First-principles data

Copper replacing yttrium in cubic yttrium(III) oxide (Ia-3) (charge +1, spin 1/2, on the Y site with 6 O at a mean 2.28 Å, about C1 symmetry, nucleus: Cu with 4 O at 1.86 to 1.91 Å, part of the defect, 3.23 Å from the atom with the most spin) was studied in DD-PBE0 on HSE06 geometries (remark: transition-metal guests' couplings missed their lab check), where its ⁶³Cu isotropic hyperfine constant equals -4.31 MHz and its ⁶³Cu anisotropic hyperfine constant b (A∥ = a + 2b) equals 3.34 MHz. A defect pair of magnesium replacing aluminum and copper in an interstitial position in alpha-aluminium oxide (charge -1, spin 1/2, about C3 symmetry, nucleus: Cu with 2 Al at 2.12 to 2.35 Å and 6 O at 2.14 to 2.18 Å, part of the defect, 2.12 Å from the atom with the most spin) was studied in PBEsol on HSE06 geometries (remark: transition-metal guests' couplings missed their lab check; this charge is never the stable one), where its ⁶³Cu isotropic hyperfine constant equals 2111 MHz and its ⁶³Cu anisotropic hyperfine constant b (A∥ = a + 2b) equals 52.2 MHz. Within DD-PBE0 on HSE06 geometries, substitutional copper in germanium-I (at the measured lattice, charge 0, spin 1/2, about Cs symmetry, nucleus: Cu with 4 Ge at 2.30 to 2.38 Å, part of the defect and with the most spin) (remark: transition-metal guests' couplings missed their lab check; probably depends on the cell's size; sensitive to the k-mesh; much of the isotropic part may be the PAW potential's error; rough, as it's sensitive to the k-mesh; the orbital term is left out, and may be large) is found to have a ⁶³Cu isotropic hyperfine constant of -21.4 MHz. Copper replacing hafnium in hafnium orthosilicate (I41/amd) (charge +1, spin 2, about C1 symmetry, nucleus: Cu with 5 O at 1.93 to 2.06 Å, part of the defect and with the most spin) was studied in PBEsol on HSE06 geometries (remark: transition-metal guests' couplings missed their lab check; a lower, rearranged state exists; much of the isotropic part may be the PAW potential's error; the orbital term is left out, and may be large), where its ⁶³Cu isotropic hyperfine constant equals -84.5 MHz.